DFT results

HfZrO4 (space group Pc, #7), pair made of a carbon substitutional on oxygen and a tantalum substitutional on hafnium, polar orthorhombic phase, Hf and Zr in alternate (001) planes, charge +3, at a 3-fold site of O, C1 symmetry, local vibrational mode: the only one | PBEsol at r²SCAN's lattice (remark: its lab check passed, but had no case like this) | vibrational frequency in the harmonic approximation: 956 cm-1
SiO2 (amorphous, surface OH: 4.1 nm⁻²), band of the Si-O stretch of OH bonded to Si (mixed with the Si-O stretch of O bonded to Ru and Si; the higher in wavenumber of 2 such; one mode per cell) at the reacting site before the step O-H* + O-Ru(EtCp)* → (O)2Ru* + EtCpH (earlier: Ru(EtCp)(dmpd) binds at O-H and loses dmpd as Hdmpd; dmpd = 2,4-dimethylpentadienyl), cell area 1.5 nm² | GGA-PBEsol (remark: such values missed their lab check in r2SCAN+rVV10; one small patch, and a learned potential made the glass) | vibrational frequency in the harmonic approximation: 1046 cm-1
uncovered (0001) face of ruthenium, band of the C-H stretch of CH3 bonded to N (the 2nd highest in wavenumber of 4 such; 4 modes per cell) at the reacting site after the step Ti(NMe2)4 → Ti(NMe2)3* + NMe2*, cell area 1.0 nm² | GGA-PBEsol (remark: such values missed their lab check in r2SCAN+rVV10; the product may have lower forms) | ω_harm (intensity-weighted mean): 2882 cm-1
hydroxyl-terminated monoclinic HfO2(-111) with 2.3 terminal and 2.3 bridged OH per nm², band of the wag of CH2 bonded to two C (mixed with the bend of CH bonded to two C and Ru; C-C stretch of CH bonded to two C and Ru; one mode per cell) at the reacting site after the step O-H* + Ru(EtCp)(dmpd) → O-Ru(EtCp)* + Hdmpd (dmpd = 2,4-dimethylpentadienyl), cell area 1.3 nm² | rev-vdW-DF2 (remark: such values missed their lab check in r2SCAN+rVV10; the product may have lower forms) | vibrational frequency in the harmonic approximation: 1303 cm-1
InGaZnO4 (amorphous, surface OH: 6.9 nm⁻²), band of the bend of OH bonded to Ga (the higher in wavenumber of 2 such; one mode per cell) at the reacting site before the step O-H* + HfCl4 → O-HfCl3* + HCl, cell area 1.2 nm² | rev-vdW-DF2 (remark: such values missed their lab check in r2SCAN+rVV10; one small patch, and a learned potential made the glass) | vibrational frequency in the harmonic approximation: 872 cm-1
hydroxylated hexagonal La2O3(0001) at a coverage of 10.0 OH per nm², band of the O-H stretch of hydrogen-bonded OH bonded to two La and Mo (one mode per cell) at the reacting site after the step O-H* + MoO2Cl2 → O-MoO2Cl* + HCl, cell area 1.2 nm² | r²SCAN+rVV10 (remark: such values missed their lab check in r2SCAN+rVV10; one of several forms of this termination; the product may have lower forms) | vibrational frequency in the harmonic approximation: 3586 cm-1 | vibrational wavenumber in the harmonic approximation with hydrogen exchanged for deuterium: 2610 cm-1
sinoite (Si2N2O), pair made of a boron substitutional on silicon and an oxygen-on-nitrogen antisite, charge 0, C1 symmetry, local vibrational mode: the 2nd highest of 2, in a phonon gap | r²SCAN (remark: its lab check passed, but had no case like this; may lie within the host's longitudinal optical band) | vibrational frequency in the harmonic approximation: 810 cm-1 | ω_harm (defect B: ¹¹B → ¹⁰B): 814 cm-1
clean Si(001)-2×1, with its top two layers of Ge, band of the scissor of AsH2 bonded to Ge (one mode per cell) at the reacting site after the step AsH3(g) → AsH2* + H* (at the two atoms of one dimer (bare Ge and bare Ge)), cell area 2.4 nm² | GGA-PBEsol (remark: the product may have lower forms) | vibrational frequency in the harmonic approximation: 926 cm-1